{"formula": "iridium (111) substrate carrying an adsorbed layer of atomic zinc", "case": "1.03 nm² surface supercell", "xc": "rev-vdW-DF2", "remark": "not checked against measurements; lies above a mixture of thinner and denser layers in rev-vdW-DF2", "average chemisorption or physisorption energy per adsorbate at 3.9 per nm², negative if bound [eV]": -1.77, "average chemisorption or physisorption energy per adsorbate at 5.8 per nm², negative if bound [eV]": -1.82, "average chemisorption or physisorption energy per adsorbate at 7.8 per nm², negative if bound [eV]": -1.82, "average chemisorption or physisorption energy per adsorbate at 9.7 per nm², negative if bound [eV]": -1.86, "average chemisorption or physisorption energy per adsorbate at 11.6 per nm², negative if bound [eV]": -1.86, "average chemisorption or physisorption energy per adsorbate at 13.6 per nm², negative if bound [eV]": -1.90}
{"formula": "InGaZnO₄", "sg": "P2/m", "case": "vanadium at the Ga position, spin-1/2 centre with charge +1 and pseudo-Cs symmetry, Ga/Zn row-ordered structure", "xc": "HSE06", "summed spin population Σρ(Ga) [electrons]": 0.00, "summed spin population Σρ(In) [electrons]": 0.01, "summed spin population Σρ(O) [electrons]": 0.02, "summed spin population Σρ(V) [electrons]": 0.97, "summed spin population Σρ(Zn) [electrons]": 0.00}
{"formula": "dissociative electron ionisation of an isolated C₂F₅CH=CH₂ molecule into CF₃CFCHCH₂⁺, atomic fluorine and 2 outgoing electrons", "case": "parent molecule: 3,3,4,4,4-pentafluoro-1-butene", "xc": "ωB97M-V//ωB97X-D3(BJ)", "reaction threshold energy from thermochemistry at 0 K [eV]": 12.85}
{"formula": "OH-terminated amorphous HfO₂ (6.7 OH nm⁻²)", "case": "N atom (in C8H25N4Zr; bonded to 2 C and Zr, and to Hf of the surface) of reacted Zr(NMe2)4 (turned into C8H25N4Zr (with H from the slab, on Hf and O)), adsorption density 0.84 nm⁻²", "xc": "r²SCAN ΔSCF on r²SCAN+rVV10 geometries", "remark": "its lab check passed, but had no case like this; one small patch, and a learned potential made the glass; other products may be lower", "N 1s binding energy (referenced to the vacuum level of the adsorbate-free surface, calibrated to one measured line) [eV]": 402.43}
{"formula": "aqueous equilibrium [WO3(OH)]⁻ + C2H5NO2 ⇌ [WO2(C2H4NO2)(OH)2]⁻", "case": "ligand, in any protonation state: glycinate", "xc": "PBE0-D3(BJ)/SMD//B3LYP-D4 with 12 explicit outer waters", "remark": "not checked against measurements, and ωB97M-V/SMD's mean absolute error on binding constants is 1.8 log units", "log Keq at 25 °C": 0.4}
{"formula": "a-In–Ga–Zn–O with cation ratio In:Ga:Zn = 5:1:6", "case": "Zn atom (bonded to 5 O; 3.81 Å from the defect) at an O vacancy (charge +2; the missing O was bonded to 4 In; nearest metals In at 1.7 Å, In at 2.1 Å, In at 2.3 Å, In at 2.5 Å and Zn at 3.2 Å)", "xc": "r²SCAN", "remark": "such values missed their lab check; a learned potential made the glass; includes a lasting rearrangement of the glass", "C_Q(⁶⁷Zn) [MHz]": -11.5, "quadrupole asymmetry parameter η": 0.63}
{"formula": "InGaZnO4 (R3m) with Ge on 11.1% of the Zn sites (1.4×10²¹ cm⁻³)", "case": "crystal with Ga and Zn in separate layers, periodic array of neutral dopants, at the undoped r2SCAN lattice, no spin-orbit coupling", "xc": "HSE06 on r²SCAN geometries", "remark": "not checked against measurements", "number of free electrons per dopant atom": 2, "calculated band gap of the pristine host [eV]": 2.995}
{"formula": "non-crystalline In-Ga oxide of metal composition In:Ga = 3:1", "case": "Ga atom (bonded to 4 O at 1.80 to 1.92 Å) (the lower in coupling of 2 such), quenched structure 3, no defects", "xc": "r²SCAN", "remark": "such values missed their lab check; a learned potential made the glass", "⁷¹Ga C_Q [MHz]": -24.7, "quadrupole asymmetry parameter η": 0.10}
{"formula": "monoclinic ZrO2", "sg": "P21/c", "case": "Al on Zr's site, charge 0, spin 1/2, about C1 symmetry, nucleus: Zr with 7 O at 2.05 to 2.32 Å, 2.32 Å from the atom with the most spin", "xc": "DD-PBE0 on HSE06 geometries", "remark": "a lower, rearranged state exists; the isotropic part is numerically unsure by about 3 MHz; the isotropic part lacks core polarization", "⁹¹Zr Fermi contact term A_iso [MHz]": 8.17}
{"formula": "OH-terminated amorphous SiO₂ (4.1 OH nm⁻²)", "case": "C atom (in C5H13O2Si; bonded to 3 H and C) of the adsorbed product of the step O-H* + Si(nPr)(OMe)3 → O-Si(nPr)(OMe)2* + MeOH, adsorption density 0.69 nm⁻²", "xc": "PBEsol ΔSCF on r²SCAN+rVV10 geometries", "remark": "not checked against measurements; one small patch, and a learned potential made the glass; the surface is metastable, as it has a lower form; the product may have lower forms", "core-level C 1s binding-energy shift (relative to C bonded to 3 H and C in gaseous Si(nPr)(OMe)3) [eV]": 0.23}
{"formula": "Ta(NtBu)(NEt2)3 adsorbed on Si(100)-(2×1), with one H on each dimer atom", "case": "coverage 0.42 per nm², intact", "xc": "RPBE-D3//r²SCAN+rVV10", "remark": "not checked against measurements", "E_slab+ads − E_slab − E_ads,free [eV]": -0.69}
{"formula": "an adatom of Cl on free-standing monolayer GaSe", "xc": "HSE06", "remark": "such sites, shapes and spins missed their lab check", "q_Bader(Cl), charge state 0 [e]": -0.61, "M_tot (spin only, q = -1) [μ_B]": 0.0, "nearest-neighbour Cl–Ga distance in charge state -1 [angstrom]": 2.21, "Cl atom height h relative to the outer atomic plane of the sheet at charge -1 [angstrom]": 2.71, "q_Bader(Cl), charge state -1 [e]": -0.64}
{"formula": "gas-phase oxygen transfer MoCp2 + N2O → MoOCp2 + N2", "xc": "ωB97M-V//ωB97X-D3(BJ)", "remark": "this method missed its lab check on transition metals' reaction enthalpies", "molar reaction enthalpy ΔrH at T = 298 K [kJ mol⁻¹]": -352.6, "ΔG of reaction at 100 °C and 1 bar [kJ mol⁻¹]": -347.0, "ΔG of reaction at 200 °C and 1 bar [kJ mol⁻¹]": -346.1, "ΔG of reaction at 300 °C and 1 bar [kJ mol⁻¹]": -345.3, "ΔG of reaction at 400 °C and 1 bar [kJ mol⁻¹]": -344.7}
{"formula": "Ni2Al3", "sg": "P-3m1", "case": "(10-12) surface, outer planes as cut: AlNi/Al/AlNi/AlNi at depths of 0.0/0.7/1.5/2.0 Å, axes: 4.0 × 4.0 × 4.9 Å", "xc": "optB88-vdW//rev-vdW-DF2", "remark": "not checked against measurements", "E_surf [J/m^2]": 2.2}
{"formula": "rearranged NH₂/NH-functionalized a-Si₃N₄ surface", "case": "one impact of a neutral 5 eV H atom, incident along the normal, on a line that passes 1.12 Å from N 4.2 Å below the top and 0.41 Å from Si 5.2 Å below the top, slab at 0 K", "xc": "r²SCAN molecular dynamics", "remark": "not checked against measurements; one trajectory, not a mean; a learned potential made the glass", "number of unhealed bond breaks in the slab": 0.00}
{"formula": "elementary step RuOF* + * → RuO* + F* on Ru(0001)", "xc": "harmonic transition-state theory on optB88-vdW//rev-vdW-DF2", "remark": "the same calculation in rev-vdW-DF2 missed its lab check on barriers", "decadic logarithm of the forward rate coefficient in s⁻¹ at 200 °C": 4.1, "decadic logarithm of the forward rate coefficient in s⁻¹ at 300 °C": 5.6, "decadic logarithm of the forward rate coefficient in s⁻¹ at 400 °C": 6.7, "log10 of the reverse rate constant in s⁻¹ at 300 °C, per site at unit coverages": 8.6}
{"formula": "Ca-substituted polar orthorhombic HfO₂ with Ca on 6.25% of cation sites and 3.12% of the O sites vacant to compensate it", "case": "(111) film, -2% biaxial strain, one Hf₃₀Ca₂O₆₂ SQS", "xc": "HSE06 on r²SCAN+rVV10 geometries", "remark": "not checked against measurements", "calculated Eg (counting any defect levels) [eV]": 5.2}
{"formula": "splitting of surface-bound CH₃O into surface-bound CH₃ and one oxygen adatom on the nickel/silicon-terminated (010) face of NiSi (b the shortest axis, c the longest)", "xc": "rev-vdW-DF2", "TS C···O distance (bond cleavage) [angstrom]": 2.29, "rigid-slab imaginary frequency at the first-order saddle point, given as a positive number [1/cm]": 238, "net charge on the adsorbate at the saddle point (Bader partitioning) [e]": -1.35, "zero-point energy contribution to the forward activation barrier [eV]": -0.16}
{"formula": "a-In–Ga–Zn–O with cation ratio In:Ga:Zn = 3:1:1", "case": "In atom (bonded to 6 O; 3.26 Å from the defect) at interstitial H (charge -1; as H on metal; nearest metals Ga at 1.7 Å, In at 1.8 Å, Zn at 2.7 Å, In at 3.2 Å and In at 3.3 Å)", "xc": "LAK on r²SCAN geometries", "remark": "such values missed their lab check, which had only other elements; a learned potential made the glass; usually not the lowest form at this charge", "¹¹⁵In quadrupole coupling C_Q (eQV_zz/h) [MHz]": 195}
{"formula": "the reaction CH3NH* → CH3N* + H* on Si-terminated NiSi2(111)", "xc": "RPBE//rev-vdW-DF2", "energy barrier for the surface reaction from the adsorbed initial state [eV]": 1.81}
{"formula": "adsorbed Ta(NH₃)Cl₂ species on the N-terminated (101̄1) facet of ε-phase TaN", "xc": "rev-vdW-DF2", "minimum bond length from adsorbed-species tantalum to surface nitrogen [angstrom]": 1.97, "shortest bond between an Ta atom of the adsorbate and an Ta atom of the surface [angstrom]": 2.77, "minimum bond length from adsorbed-species chlorine to surface tantalum [angstrom]": 2.51, "maximum Ta–Cl bond distance in the adsorbate [angstrom]": 2.51, "Ta-N bond length of the adsorbed species [angstrom]": 2.31, "maximum N–H bond distance in the adsorbate [angstrom]": 1.03}
{"formula": "TiSi₂", "sg": "Fddd", "case": "freestanding [010]-oriented nanowire, 0.44 nm in diameter,, a < b < c setting, 9 atoms per wire unit cell, composition Ti₃Si₆", "xc": "RPBE on rescaled r²SCAN geometries", "remark": "not checked against measurements; partly reconstructed from the ideal cut", "energy per atom relative to the bulk crystal at 0 K [eV per atom]": 1.258, "(E − E_bulk)/A at 0 K (A the nominal surface area) [J/m^2]": 1.56}
{"formula": "gas-phase dissociative ionization e⁻ + PGMEA → CH3OCH2C(CH3)OC(O)CH3⁺ + H + 2 e⁻", "case": "parent molecule: 1-methoxy-2-propyl acetate", "xc": "B2GP-PLYP-D3(BJ)//ωB97X-D3(BJ)", "remark": "this method's mean absolute error is over its lab check's limit", "reaction threshold energy from thermochemistry at 0 K [eV]": 10.23}
{"formula": "bare RuAl(110)", "case": "C atom (in C2H6Al; bonded to 3 H and Al, and to Ru of the surface) of reacted AlMe2Cl (split into C2H6Al (on Ru) and Cl (on Al and Ru)), coverage 1.00 per nm²", "xc": "r²SCAN ΔSCF on r²SCAN+rVV10 geometries", "remark": "not checked against measurements; other products may be lower", "C 1s core-electron binding energy shift (ΔCEBE) relative to C attached to 3 H and Al in an isolated (CH3)2AlCl molecule, once the adsorbate-free surface's work function is added [eV]": -1.63, "initial-state part of the C 1s shift (relative to C bonded to 3 H and Al in gaseous AlMe2Cl, after adding the adsorbate-free surface's work function) [eV]": 1.24, "final-state (screening) part of the C 1s shift (relative to C bonded to 3 H and Al in gaseous AlMe2Cl, after adding the adsorbate-free surface's work function) [eV]": -2.87}